formula; theory; remark; thermochemical threshold energy at 0 K [eV]
gas-phase electron-impact dissociative ionization e + MgF(NH₂) → Mg(NH₂)⁺ + F + 2e; PBE0-D3(BJ)//ωB97X-D3(BJ); not checked against measurements; 13.03
gas-phase ion-pair formation e⁻ + Mn(EtCp)2 → Mn(EtCp)⁺ + EtCp⁻ + e⁻; PBE0-D3(BJ)//ωB97X-D3(BJ); "not checked against measurements; a ground state's spin is unsure"; 7.47